clean Al(111), Cl atom (bonded to Al of the surface) of the adsorbed product of the step WCl5 → WCl4* + Cl*, adsorbed at an areal density of 0.91/nm² by r²SCAN ΔSCF on r²SCAN+rVV10 geometries (remark: not checked against measurements; the product may have lower forms) → BE(Cl 2p3/2) + Φ(adsorbate-free surface) − BE(Cl 2p3/2, Cl bonded to H in HCl gas) -5.33 eV, Cl 2p3/2 BE shift, initial-state part (adsorbate-free surface WF added, reference: Cl bonded to H in gas-phase HCl) -1.57 eV, Cl 2p3/2 BE shift due to final-state effects, referenced to Cl bound to H in HCl vapor (WF of the adsorbate-free surface added to the BE) -3.76 eV
distorted form of the adsorbate-free c-TaN(100) surface, Cl atom (bonded to Mo, and to Ta of the surface; Cl-Mo 2.56 Å, Cl-surface Ta 2.46 Å; one of 2 alike) of intact adsorbed MoOCl4, adsorbed at an areal density of 0.65/nm² by PBEsol ΔSCF on r²SCAN+rVV10 geometries (remark: not checked against measurements; the thin slab distorts; the surface is metastable, as it has a lower form; partly dissociated, with a bond stretched by over 18%; the slab is probably too thin, so it may be 0.4 eV off; at best metastable, as a reacted form is lower) → BE(Cl 2p3/2) + Φ(adsorbate-free surface) − BE(Cl 2p3/2, Cl bonded to Mo in MoOCl4 gas) -3.37 eV